DFT results

When BaSrAlTaO6 (F-43m) is calculated with PET-OMAD-S (machine-learned potential) (remark: doubtful: the cell and its end members may not have kept one structure), the mixing enthalpy with respect to Fm-3m Sr2AlTaO6 and Fm-3m Ba2AlTaO6 is 7.178 meV atom⁻¹.